First-principles data

According to PET-OMat corrected by r²SCAN, by classical dynamics, Pb2CdUO6 [#14] has an activation energy for O diffusion with 2% O vacancies from MD with a DFT-corrected potential of 0.46 eV, a log10 O self-diffusivity (or upper limit) in MD simulations with a DFT-corrected force field at T = 1200 K and 2% O-site vacancy concentration of -6.22 cm²/s and a base-10 logarithm of the partial ionic conductivity of oxygen at 1200 K with 2% of O sites unoccupied (value or upper bound) of -1.10 log₁₀ of S/cm.